When a (-122) slab of KAlH4P4O14 in P-1 (terminated by H (out of HPO) over HO2 (out of HPO6), HPO, PO4 (out of HPO6), KAl, HPO6, PO (out of HPO) and HPO) is calculated with r²SCAN+rVV10, the surface energy is 0.52 J/m2.

We ran r2SCAN on a (114) slab of GdBi2O4Cl in P4/mmm (terminated by BiO2 over GdCl) and found that its surface energy is 0.79 J/m2.

We ran r2SCAN on a (10-11) slab of Mo3S3I in R-3 (terminated by S over I) and found that its surface energy is 0.30 J/m2.

When a (0001) slab of Ni2Si3 in P63/mmc (terminated by a half layer of Si over Ni) is calculated with r2SCAN, the surface energy is 1.94 J/m2.